GaN(10-10) fully covered with Ga–NH2 and N–H groups (one adsorbate per top-layer Ga or N), band of the symmetric C-H stretch of CH3 bonded to Si (3 modes per cell) at the reacting site after the step N-H* + SiMe3(NMe2) → N-SiMe3* + HNMe2, simulation cell of 1.0 nm² by rev-vdW-DF2 (remark: the product may have lower forms) => ω_harm (intensity-weighted mean) 2926 cm^-1
bare (0001)-oriented Ru, band of the skeletal bend at N bonded to two C and two Ru (mixed with the antisymmetric Ru-N stretch of N bonded to two C and two Ru; skeletal bend at Ru bonded to N and 9 Ru; the lower in wavenumber of 2 such; one mode per cell) at the reacting site before the step SiMe3* → SiMe2* + Me* (earlier: SiMe3(NMe2) dissociates at its bond to NMe2), simulation cell of 1.0 nm² by GGA-PBEsol (remark: such values missed their lab check in r2SCAN+rVV10) => harmonic wavenumber 401 cm^-1
BN (boron nitride) (F-43m), H in an interstitial position next to C incorporated on the N sublattice, charge 0, Cs symmetry, local vibrational mode: the 2nd highest of 2, a bend or wag of H across its bond to C by RPBE at r²SCAN's lattice => harmonic wavenumber 1739 cm^-1
(101) surface of α-cristobalite SiO2 with 4.9 Q³ silanols/nm², band of the antisymmetric C-H stretch of CH3 bonded to N (the higher in wavenumber of 2 such; 5 modes per cell) at the reacting site before the step O-Mo(NMe2)3* → O-MoH(NMe2)2* + MeN=CH2 (earlier: Mo(NMe2)4 binds at O-H and loses NMe2 as HNMe2), simulation cell of 1.6 nm² by rev-vdW-DF2 (remark: such values missed their lab check in r2SCAN+rVV10) => ω_harm (intensity-weighted mean) 3022 cm^-1
H-terminated Si(110) (apart from the reaction site), band of the umbrella of CH3 bonded to Si (one mode per cell) at the reacting site after the step SiH3CH3(g) → SiH2CH3* + H* (at two bonded surface atoms (bare Ge and bare Ge)), simulation cell of 1.3 nm² by GGA-PBEsol (remark: the product may have lower forms) => harmonic wavenumber 1206 cm^-1
OH-terminated 4H-SiC(0001) (one OH per surface Si atom), band of the bend of OH bonded to Si (the higher in wavenumber of 2 such; one mode per cell) at the reacting site before the step O-H* + HfCl4 → O-HfCl3* + HCl, simulation cell of 1.0 nm² by r²SCAN+rVV10 (remark: an idealized termination) => harmonic wavenumber 1062 cm^-1, harmonic wavenumber after deuteration (H → D) 782 cm^-1
bare (110)-oriented Mo, band of the bend of CH bonded to two C and two Mo (mixed with the C-C stretch of CH bonded to two C and two Mo; the highest in wavenumber of 5 such; one mode per cell) at the reacting site after the step C5H5* → C5H4* + H* (earlier: Cp is adsorbed alone), simulation cell of 1.1 nm² by rev-vdW-DF2 (remark: such values missed their lab check in r2SCAN+rVV10; the product may have lower forms) => harmonic wavenumber 1091 cm^-1
diamond (carbon), S substitutional next to a S substitutional, charge 0, C2h but nearly D3d symmetry, local vibrational mode: the only one by r²SCAN => harmonic wavenumber 1381 cm^-1, harmonic wavenumber (³⁴S in place of ³²S at both of the defect's S) 1370 cm-1